When C15 CaPd₂ (under an applied pressure of 8 GPa) is calculated with MACE-MPA-0 (machine-learned potential), the cell volume per atom is 17.9 Å³ per atom.

When Ta₃CN₂ in Amm2 (ε_biax = -0.5% in the (001) plane) is calculated with MACE-MPA-0 (machine-learned potential), the cell volume per atom is 11.5 Å³ per atom.